Simulation summary

When an O atom (neighbours Zn at 1.95 Å (which has 4 O), Zn at 1.96 Å (4 O), Zn at 2.06 Å (4 O), Zn at 2.10 Å (4 O)) in amorphous InZnO_x (In/Zn = 1/5) (defect-free, quenched sample 2) is calculated with HSE06 ΔSCF on r²SCAN geometries (remark: not checked against measurements; a learned potential made the glass), the core-level O 1s binding-energy shift (relative to its element's mean in the defect-free film) is 0.34 eV.
We ran r²SCAN+rVV10 on C on B's site beside P on N's site in free-standing monolayer h-BN (remark: depends on the cell's size; not checked against measurements) and found that its formation energy when neutral (from graphite, black P, α-B and N2 gas) is 7.57 eV.
When an O atom (neighbours Ga at 1.89 Å (which has 5 O), Ga at 1.93 Å (5 O), In at 2.33 Å (4 O), In at 2.35 Å (6 O); 3.44 Å from the defect) at an O vacancy (charge +1; the missing O was bonded to 4 In; nearest metals In at 2.2 Å, In at 2.2 Å, In at 2.3 Å, In at 2.3 Å and Ga at 3.8 Å) in amorphous 3:1:1 indium-gallium-zinc oxide is calculated with LAK on r²SCAN geometries (remark: not checked against measurements; a learned potential made the glass; it may ionize in a larger cell; this form is never the stable one in HSE06), the isotropic ¹⁷O hyperfine coupling is -38.2 MHz, the principal ¹⁷O hyperfine value (smallest in size) is -31.4 MHz, the principal ¹⁷O hyperfine value (middle in size) is -31.7 MHz and the principal ¹⁷O hyperfine value (largest in size) is -51.6 MHz.
We ran rev-vdW-DF2 on SiF adsorbed on the Mo(321) surface (remark: this method missed its lab check) and found that its formation energy (against HF(g), SiH4(g) and H2(g)) is -3.01 eV.